DFT results

| Crystal | Symmetry | Theory | Remark | Formation energy per atom [eV atom⁻¹] | lab value |
|---|---|---|---|---|---|
| CdPbSSe | R3m, #160 | LDA | doubtful: it includes the strain energy of another functional's geometry | -0.4 | - |
| W<sub>4</sub>AlGe | I422, #97 | HSE06 | - | 0.2 | - |
| Ca<sub>3</sub>BPO<sub>3</sub> | P6<sub>3</sub>/mmc, #194 | LDA | doubtful: it includes the strain energy of another functional's geometry | -2.6 | - |
| CuAlSSe | Cc, #9 | rSCAN | doubtful: it includes the strain energy of another functional's geometry | -0.9 | - |
| TiRh2Zn | P4/mmm | HSE06 | - | -1.0 | - |
| BaCuAlSi<sub>2</sub> | I-4m2, #119 | MS-B86bl | - | -0.3 | - |
| MoVSe<sub>4</sub> | P-6m2, #187 | rVV10 | - | -0.6 | - |
| TiAg<sub>2</sub>Al | Fm-3m, #225 | PET-OMAD-S (machine-learned potential) | - | -0.1 | - |
| diyttrium trisulfide | C2/c, #15 | LDA | - | -2.3 | Y2S3 (P21/m): formation enthalpy = -1180 kJ/mol, or -2.446 eV/atom (298 K) |
| KSr2Ca3 | P4/mmm | PBEsol | - | 0.1 | - |
| LuSeF | P4/nmm, #129 | r²SCAN+D3(BJ) | - | -3.1 | - |
| MoAlO4 | Cmmm | HSE06 | - | -2.4 | - |
| SrZnPt<sub>2</sub>Sn | I-4m2, #119 | optB88-vdW | - | -0.8 | - |
| indium antimonate | I-4, #82 | MACE-MPA-0 (machine-learned potential) | doubtful: it relaxed to a cell whose proportions differ from the given one's by over 8% | -1.4 | - |
| ordered In<sub>0.125</sub>Ga<sub>0.875</sub>Se<sub>0.75</sub>S<sub>0.25</sub> | P3m1, #156 | optB86b-vdW | doubtful: it includes the strain energy of another functional's geometry | -0.6 | - |
| Na<sub>2</sub>In<sub>3</sub>Cl<sub>5</sub> | C2/m, #12 | PET-MAD-S 1.6 (machine-learned potential) | - | -1.4 | - |